Computed values

When the second intermediate in the aqueous cleavage of the Si-O bond of Si(OPO(OH)2)(OSiH3)2-OSiH3 (a cluster model of SiO2) by HF2⁻ (3 further explicit waters, etchant at 1 mol/L, associative path; at this point: adduct) is calculated with B3LYP-D4/C-PCM, the Si(central)–O(leaving) bond length is 1.944 Å, the internuclear separation R(Si–F) of the new bond is 1.680 Å and the angle between the newly formed bond and the leaving-group bond is 177 °.